formula; space group; functional; DOS within ~0.4 eV of EF [states/eV per atom]; relative energy vs. the Pnma polymorph [meV atom⁻¹]
NaTi2O4; Fd-3m; vdW-DF2; 0.421; 13.76